NiRh2Al4 [R-3m] by r2SCAN => elastic constant (C11) 290 GPa, elastic constant (C12) 114 GPa, elastic constant (C13) 107 GPa, elastic constant (C33) 264 GPa, elastic constant (C44) 77.1 GPa, elastic constant (C14) 1.1 GPa
Ca2MgIr2Al [Ibam, #72] by r2SCAN => elastic constant (C11) 115 GPa, elastic constant (C12) 55.7 GPa, elastic constant (C13) 40.9 GPa, elastic constant (C22) 105 GPa, elastic constant (C23) 57.3 GPa, elastic constant (C33) 116 GPa
Ho3Cu4Si4 [Immm, #71] by r2SCAN => elastic constant (C11) 230 GPa, elastic constant (C12) 76.0 GPa, elastic constant (C13) 57.7 GPa, elastic constant (C22) 215 GPa, elastic constant (C23) 54.9 GPa, elastic constant (C33) 240 GPa
ordered Ba0.5Sr0.5Sn2 [P2/m, #10] by r2SCAN => elastic constant (C11) 48.2 GPa, elastic constant (C12) 23.9 GPa, elastic constant (C13) 23.9 GPa, elastic constant (C22) 76.6 GPa, elastic constant (C23) 25.5 GPa, elastic constant (C33) 76.2 GPa
CuScAs2O7 [C2, #5] by r2SCAN => elastic constant (C46) -1.1 GPa
Sr2TaNbO6 [Fm-3m, #225] by r2SCAN => elastic constant (C11) 388 GPa, elastic constant (C12) 96.2 GPa, elastic constant (C44) 63.8 GPa
BaMg5Si2 [Immm, #71] by r2SCAN => elastic constant (C44) 29.6 GPa, elastic constant (C55) 47.7 GPa, elastic constant (C66) 36.7 GPa
Sr3BiMnO6 [P2_1/c, #14] by r2SCAN+U => elastic constant (C11) 182 GPa, elastic constant (C12) 46.8 GPa, elastic constant (C13) 62.3 GPa, elastic constant (C22) 124 GPa, elastic constant (C23) 49.8 GPa, elastic constant (C33) 179 GPa
Be3Fe4Si3O12Se [P2, #3] by r2SCAN+U => elastic constant (C44) 51.6 GPa, elastic constant (C55) 55.6 GPa, elastic constant (C66) 54.6 GPa, elastic constant (C15) -3.9 GPa, elastic constant (C25) -2.9 GPa, elastic constant (C35) -1.9 GPa
ReCl6 [R-3] by r2SCAN+rVV10 => elastic constant (C15) 0.1 GPa
C18H18Cl2N2O2 [P-1] by r2SCAN+rVV10 => elastic constant (C24) 0.3 GPa, elastic constant (C25) 2.2 GPa, elastic constant (C26) 1.2 GPa, elastic constant (C34) -0.3 GPa, elastic constant (C35) -3.4 GPa, elastic constant (C36) -0.2 GPa
Mg5CuIn4 [P4/mmm, #123] by r2SCAN => elastic constant (C11) 72.7 GPa, elastic constant (C12) 35.0 GPa, elastic constant (C13) 46.1 GPa, elastic constant (C33) 58.7 GPa, elastic constant (C44) 16.9 GPa, elastic constant (C66) 30.5 GPa